Calculated properties

[PBE+D4] In3GaSe2S2 (P3m1), Cd substituting for Ga, under -3% of biaxial strain in the (0001) plane, 1 in 4 (remark: doubtful: the moment doesn't fit the electron count, so bands are partly filled on this k-mesh): net spin magnetisation per cell = 0.557 Bohr magnetons, maximum local spin moment = 0.033 Bohr magnetons
[DFT-r2SCAN] O3-type NaCrS2 (#166), neutral chromium vacancy (V_Cr), 28-atom simulation cell: net spin magnetisation per cell = 15 Bohr magnetons, maximum local spin moment = 2.933 Bohr magnetons
[DFT-PBE] Zr3N4 (I41/amd), C substituting for N, 1 in 16 (remark: doubtful): net spin magnetisation per cell = 0.441 Bohr magnetons, maximum local spin moment = 0.138 Bohr magnetons
[DFT-PBEsol] GaAlP2 (#115), neutral phosphorus vacancy (V_P), 32-atom simulation cell (remark: doubtful): net spin magnetisation per cell = 0.349 Bohr magnetons, maximum local spin moment = 0.035 Bohr magnetons
[DFT-HSE06] ScInN2 (#164), neutral scandium vacancy (V_Sc) (site 1 of 2), 36-atom simulation cell (remark: doubtful): net spin magnetisation per cell = 1 Bohr magnetons
[DFT-PBEsol] MgCd3Zn4O8 (#156), neutral cadmium vacancy (V_Cd), 32-atom simulation cell (remark: doubtful: the moment doesn't fit the electron count, so bands are partly filled on this k-mesh): net spin magnetisation per cell = 1.849 Bohr magnetons, maximum local spin moment = 0.329 Bohr magnetons
[DFT-PBE] sillimanite (Al2SiO5) (Pnma), neutral Al vacancy (4-fold site), 32-atom cell: net spin magnetisation per cell = 3 Bohr magnetons, maximum local spin moment = 0.609 Bohr magnetons
[DFT-PBE] fluorite-type SrCl2, selenium on the chlorine site (Se_Cl), 6.25% Se substitution: net spin magnetisation per cell = 0.998 Bohr magnetons, maximum local spin moment = 0.441 Bohr magnetons
[DFT (LDA)] CdHg3Te4 (#215), arsenic on the tellurium site (As_Te), 12.5% As substitution (remark: doubtful): net spin magnetisation per cell = 0.002 Bohr magnetons, maximum local spin moment = 0.000 Bohr magnetons
[RPBE] 24R-SiC (R3m), In substituting for Si (site 7 of 8), 12.5% In (remark: doubtful): net spin magnetisation per cell = 0.217 Bohr magnetons, maximum local spin moment = 0.190 Bohr magnetons
[DFT-PBEsol] Ge3Si3N8 (#146), neutral silicon vacancy (V_Si), 28-atom simulation cell: net spin magnetisation per cell = 4 Bohr magnetons
[PBE+D3(BJ)] BiSbTe3 (R3m), neutral Bi vacancy, 35-atom cell (remark: doubtful): net spin magnetisation per cell = 0.092 Bohr magnetons, maximum local spin moment = 0.006 Bohr magnetons
[DFT-PBEsol] KS (P-62m), Br substituting for S (site 2 of 2), 5.56% Br (remark: doubtful): net spin magnetisation per cell = 0.492 Bohr magnetons, maximum local spin moment = 0.310 Bohr magnetons
[BLYP+D3] BiSbSe3, P substituting for Se (next to 3 Sb) in a sheet, 1 in 21 (remark: doubtful): net spin magnetisation per cell = 0.498 Bohr magnetons, maximum local spin moment = 0.085 Bohr magnetons
[r2SCAN+D3(BJ)-ATM] CsRbIn2Te4 (#5), phosphorus on the tellurium site (P_Te) (site 2 of 2), 1-in-16 replacement: net spin magnetisation per cell = 1 Bohr magnetons, maximum local spin moment = 0.417 Bohr magnetons
[PBEsol+D3(BJ)] SiS2 (P21/c), B substituting for Si, 1 in 12: net spin magnetisation per cell = 1 Bohr magnetons, maximum local spin moment = 0.154 Bohr magnetons